crystal, space group, case, functional, result
PtPdNi2Ge4, "Pm, #6", -, PET-OMat-S (machine-learned potential), frequency of the lowest Γ-point optical mode (negative values denote imaginary frequencies) 77.57 cm-1
AlB2-type tantalum diboride, -, [11-20]–[1-100] shear strain: +2.25%, PET-MAD-S 1.6 (machine-learned potential), frequency of the lowest Γ-point optical mode (negative values denote imaginary frequencies) 405.6 cm-1
ordered InAs0.5P0.5, "P-4m2, #115", -2.4% (001) biaxial strain, GFN1-xTB (tight binding), frequency of the lowest Γ-point optical mode (negative values denote imaginary frequencies) 25.43 cm-1
KCo2In9, "P6/mmm, #191", under 2 GPa, PET-MAD-S 1.6 (machine-learned potential), frequency of the lowest Γ-point optical mode (negative values denote imaginary frequencies) 18.63 cm-1
rock-salt indium(III) nitride, -, +0.8% (001) biaxial strain, GFN1-xTB (tight binding), frequency of the lowest Γ-point optical mode (negative values denote imaginary frequencies) 240.2 cm-1
Ge2Y2Te5, "P-3m1, #164", -0.75% (0001) biaxial strain, rVV10, frequency of the lowest Γ-point optical mode (negative values denote imaginary frequencies) -34.91 cm-1
zinc-blende gallium(III) nitride, -, "+1.5% [111] uniaxial strain, lateral dimensions fixed", GFN1-xTB (tight binding), frequency of the lowest Γ-point optical mode (negative values denote imaginary frequencies) 394.5 cm-1
ScRuB, "P-62m, #189", -, PET-MAD-S 1.6 (machine-learned potential), frequency of the lowest Γ-point optical mode (negative values denote imaginary frequencies) 112.9 cm-1
MoSTe, R3m, +1.2% biaxial strain in the (0001) plane, PBE+D3(BJ), frequency of the lowest Γ-point optical mode (negative values denote imaginary frequencies) 160.9 cm-1
KLaHf2O6, "Pmm2, #25", -, PET-OMat-S (machine-learned potential), frequency of the lowest Γ-point optical mode (negative values denote imaginary frequencies) 39.65 cm-1
ordered Mg0.75Zn0.25O, "Pmmm, #47", "-3% [100] uniaxial strain, lateral dimensions fixed", PBEsol, frequency of the lowest Γ-point optical mode (negative values denote imaginary frequencies) 162.9 cm-1; mean electronic dielectric constant ε_∞ 3.574
ordered Sn0.2Si0.8C, "P3m1, #156", -2.4% (0001) biaxial strain, PET-OMat-S (machine-learned potential), frequency of the lowest Γ-point optical mode (negative values denote imaginary frequencies) 72.38 cm-1
fluorite calcium difluoride, -, uniaxial strain ε = +0.75% along [110], PET-OMAD-S (machine-learned potential), frequency of the lowest Γ-point optical mode (negative values denote imaginary frequencies) 243.7 cm-1
tungstic oxide, "Pm-3m, #221", uniaxial strain ε = +0.8% along [001], PBEsol, frequency of the lowest Γ-point optical mode (negative values denote imaginary frequencies) -311.2 cm-1
lithium zinc thiophosphate, "I-4, #82", -1.5% (001) biaxial strain, PBEsol, frequency of the lowest Γ-point optical mode (negative values denote imaginary frequencies) 80.61 cm-1; mean electronic dielectric constant ε_∞ 5.076; polarization-averaged long-wavelength refractive index 2.253; extraordinary minus ordinary refractive index 0.034
LiInO2, I41/amd, -3.6% biaxial strain in the (001) plane, PBE+D3, frequency of the lowest Γ-point optical mode (negative values denote imaginary frequencies) 91.64 cm-1